{"compound": "amorphous indium-zinc oxide (1:3 In:Zn)", "system": "O atom (bonded to 4 Zn; 3.23 Å from the defect) at an O vacancy (charge 0; the missing O was bonded to 1 In and 3 Zn; nearest metals In at 1.7 Å, Zn at 1.8 Å, Zn at 2.1 Å, Zn at 2.5 Å and In at 3.3 Å)", "method": "HSE06 on r²SCAN geometries", "remark": "such values missed their lab check; a learned potential made the glass; it may ionize in a larger cell", "¹⁷O quadrupole coupling C_Q (eQV_zz/h) [MHz]": 2.38}
{"compound": "amorphous Ga2O3", "system": "O atom (bonded to 3 Ga; 3.18 Å from the defect) at interstitial H (charge -1; as H on metal; nearest metals Ga at 1.5 Å, Ga at 2.5 Å, Ga at 2.8 Å, Ga at 3.2 Å and Ga at 3.4 Å)", "method": "HSE06 on r²SCAN geometries", "remark": "such values missed their lab check; a learned potential made the glass; usually not the lowest form at this charge", "¹⁷O quadrupole coupling C_Q (eQV_zz/h) [MHz]": 5.27}
{"compound": "amorphous indium-gallium oxide (3:1 In:Ga)", "system": "O atom (bonded to 2 In and 1 Ga; 3.60 Å from the defect) at an O vacancy (charge +2; the missing O was bonded to 3 In and 1 Ga; nearest metals In at 2.1 Å, In at 2.2 Å, In at 2.6 Å, Ga at 2.6 Å and In at 3.6 Å)", "method": "HSE06 on r²SCAN geometries", "remark": "such values missed their lab check; a learned potential made the glass", "¹⁷O quadrupole coupling C_Q (eQV_zz/h) [MHz]": 4.01}
{"compound": "amorphous indium-gallium oxide (2:1 In:Ga)", "system": "O atom (bonded to 1 In and 3 Ga; 2.74 Å from the defect) at an O vacancy holding one H (charge +1; as H on metal; the missing O was bonded to 1 In and 2 Ga; nearest metals Ga at 1.9 Å, Ga at 2.5 Å, In at 2.6 Å, In at 2.9 Å and Ga at 3.6 Å)", "method": "r2SCAN", "remark": "such values missed their lab check; a learned potential made the glass", "¹⁷O quadrupole coupling C_Q (eQV_zz/h) [MHz]": 1.97, "quadrupolar asymmetry parameter ηQ": 0.34}
{"compound": "amorphous indium-zinc oxide (1:2 In:Zn)", "system": "O atom (bonded to 1 In and 3 Zn; 2.65 Å from the defect) at an O vacancy holding one H (charge -1; as H on metal; the missing O was bonded to 5 Zn; nearest metals Zn at 1.8 Å, Zn at 1.9 Å, Zn at 2.1 Å, Zn at 2.2 Å and Zn at 2.3 Å)", "method": "HSE06 on r²SCAN geometries", "remark": "such values missed their lab check; a learned potential made the glass; it may ionize in a larger cell; metals trap two of the electrons, and in HSE06 such forms are almost never as stable as charge +1", "¹⁷O quadrupole coupling C_Q (eQV_zz/h) [MHz]": 2.00}
{"compound": "amorphous In-Ga-Zn-O (In:Ga:Zn = 10:1:1)", "system": "O atom (bonded to 3 In and 1 Zn; 2.88 Å from the defect) at an O vacancy holding one H (charge -1; as H on metal; the missing O was bonded to 4 In; nearest metals In at 1.7 Å, In at 1.9 Å, In at 2.6 Å, In at 2.6 Å and In at 4.0 Å)", "method": "r2SCAN", "remark": "such values missed their lab check; a learned potential made the glass; it may ionize in a larger cell; metals trap two of the electrons, and in HSE06 such forms are almost never as stable as charge +1", "¹⁷O quadrupole coupling C_Q (eQV_zz/h) [MHz]": 3.05, "quadrupolar asymmetry parameter ηQ": 0.89}
{"compound": "amorphous indium-gallium oxide (1:5 In:Ga)", "system": "O atom (bonded to 3 Ga; 2.35 Å from the defect) at interstitial H (charge -1; as a hydroxyl; nearest metals Ga at 2.6 Å, Ga at 2.7 Å, Ga at 2.8 Å, Ga at 2.9 Å and Ga at 3.0 Å)", "method": "HSE06 on r²SCAN geometries", "remark": "such values missed their lab check; a learned potential made the glass; metals trap two of the electrons, and in HSE06 such forms are almost never as stable as charge +1; includes a lasting rearrangement of the glass", "¹⁷O quadrupole coupling C_Q (eQV_zz/h) [MHz]": 4.00}
{"compound": "amorphous In-Zn oxide (In:Zn = 5:1)", "system": "O atom (bonded to 4 In; 2.51 Å from the defect) at interstitial H (charge +1; as a hydroxyl; nearest metals In at 2.6 Å, In at 2.6 Å, In at 2.6 Å, In at 2.8 Å and Zn at 2.8 Å)", "method": "HSE06 on r²SCAN geometries", "remark": "such values missed their lab check; a learned potential made the glass; includes a lasting rearrangement of the glass; the sign means little, as η is near 1", "¹⁷O quadrupole coupling C_Q (eQV_zz/h) [MHz]": -1.55}
{"compound": "amorphous In-Ga-Zn-O (In:Ga:Zn = 1:1:2)", "system": "O atom (bonded to 2 Ga and 1 Zn; 2.65 Å from the defect) at an O vacancy with one H 3.1 Å away (charge -1; as H on metal; the missing O was bonded to 2 Ga and 1 Zn; the metals nearest to the vacant site are In at 1.8 Å, Zn at 2.1 Å, Ga at 2.7 Å, In at 3.0 Å and Ga at 3.1 Å)", "method": "r2SCAN", "remark": "such values missed their lab check; a learned potential made the glass; it may ionize in a larger cell; metals trap two of the electrons, and in HSE06 such forms are almost never as stable as charge +1", "¹⁷O quadrupole coupling C_Q (eQV_zz/h) [MHz]": -3.70, "quadrupolar asymmetry parameter ηQ": 0.48}
{"compound": "amorphous indium-gallium oxide (1:2 In:Ga)", "system": "O atom (bonded to 1 In and 2 Ga; 3.90 Å from the defect) at interstitial H (charge -1; as H on metal; nearest metals Ga at 1.7 Å, In at 1.9 Å, In at 2.4 Å, Ga at 2.9 Å and Ga at 3.4 Å)", "method": "r2SCAN", "remark": "such values missed their lab check; a learned potential made the glass; usually not the lowest form at this charge", "¹⁷O quadrupole coupling C_Q (eQV_zz/h) [MHz]": 4.19, "quadrupolar asymmetry parameter ηQ": 0.28}
{"compound": "amorphous gallium-zinc oxide (5:1 Ga:Zn)", "system": "O atom (bonded to 3 Ga; 2.67 Å from the defect) at an O vacancy (charge 0; the missing O was bonded to 2 Ga and 1 Zn; nearest metals Ga at 1.6 Å, Ga at 1.7 Å, Zn at 2.6 Å, Ga at 3.0 Å and Ga at 3.3 Å)", "method": "r2SCAN", "remark": "such values missed their lab check; a learned potential made the glass", "¹⁷O quadrupole coupling C_Q (eQV_zz/h) [MHz]": 4.75, "quadrupolar asymmetry parameter ηQ": 0.57}
{"compound": "amorphous Ga-Zn oxide (Ga:Zn = 2:1)", "system": "O atom (bonded to 2 Ga and 1 Zn; 3.81 Å from the defect) at interstitial H (charge +1; as a hydroxyl; nearest metals Ga at 2.3 Å, Zn at 2.4 Å, Ga at 2.5 Å, Ga at 2.5 Å and Zn at 2.6 Å)", "method": "r2SCAN", "remark": "such values missed their lab check; a learned potential made the glass", "¹⁷O quadrupole coupling C_Q (eQV_zz/h) [MHz]": 5.31, "quadrupolar asymmetry parameter ηQ": 0.70}
{"compound": "amorphous In-Ga-Zn-O (In:Ga:Zn = 5:1:6)", "system": "O atom (bonded to 1 Ga and 2 Zn; 3.53 Å from the defect) at interstitial H (charge -1; as a hydroxyl; nearest metals Zn at 2.3 Å, In at 2.5 Å, Ga at 2.8 Å, In at 3.0 Å and Zn at 3.2 Å)", "method": "LAK on r²SCAN geometries", "remark": "such values missed their lab check; a learned potential made the glass; it may ionize in a larger cell; metals trap two of the electrons, and in HSE06 such forms are almost never as stable as charge +1; includes a lasting rearrangement of the glass", "¹⁷O quadrupole coupling C_Q (eQV_zz/h) [MHz]": -2.23}
{"compound": "amorphous indium-zinc oxide (2:1 In:Zn)", "system": "O atom (bonded to 2 In and 2 Zn at 1.96 to 2.20 Å), defect-free, quenched sample 5", "method": "LAK on r²SCAN geometries", "remark": "such values missed their lab check; a learned potential made the glass; the sign means little, as η is near 1", "¹⁷O quadrupole coupling C_Q (eQV_zz/h) [MHz]": 1.85}
{"compound": "amorphous In-Ga-Zn oxide (In:Ga:Zn = 4:1:1)", "system": "O atom (bonded to 3 In at 2.23 Å), defect-free, quenched sample 7", "method": "r²SCAN with semicore states", "remark": "such values missed their lab check; a learned potential made the glass", "¹⁷O quadrupole coupling C_Q (eQV_zz/h) [MHz]": 3.33}
{"compound": "amorphous In-Ga-Zn oxide (In:Ga:Zn = 1:4:1)", "system": "O atom (bonded to 3 Ga at 1.86 to 1.95 Å), defect-free, quenched sample 4", "method": "LAK on r²SCAN geometries", "remark": "such values missed their lab check; a learned potential made the glass", "¹⁷O quadrupole coupling C_Q (eQV_zz/h) [MHz]": 4.01}